Simulation summary

Within PET-OMAD-S (machine-learned potential), CrMoW₂ in No. 225 is found to have a longitudinal sound velocity v_l (polycrystalline) of 5.285 km/s, a transverse wave speed c_T in a polycrystalline solid of 2.646 km/s and a Θ_D (elastic) of 362.1 K.
LaNa₂O₆I in No. 148 (biaxially strained by +2% in the (11-20) plane) was studied in DFT (r2SCAN), where its lattice parameter c equals 14.38 Å, its crystallographic density D_x equals 4.778 g/cm^3, its mean NN distance equals 2.035 Å, its minimum first-shell coordination distance d_min of La equals 2.384 Å, its longest La–neighbour distance in the first coordination sphere equals 2.432 Å and its perpendicular strain ε_⊥ along the (11-20) normal equals -1.496 %.
Within rVV10, SnZr₂SSe₅ in No. 156 is found to have an electron effective mass of 0.45 m0.
B₃AlAsSb₃ in No. 156 was studied in DFT (PBEsol), where its mean atomic volume equals 19 Å3/atom.